Computed values

[RPBE ΔSCF on r2SCAN+rVV10 geometries] bare Ru(0001) slab, surface Ru atom (bonded to 9 Ru, and to F of the adsorbate; level with the adsorbate-free surface's top heavy atom; one of 3 alike) beside intact adsorbed TiF4, adsorption density 0.99 nm⁻² (remark: its lab check passed, but had no case like this): core-level Ru 3d5/2 binding energy (from the Fermi level, calibrated to one measured line) = 279.83 eV, core-level Ru 3d5/2 binding-energy shift (relative to the substrate's own line) = -0.16 eV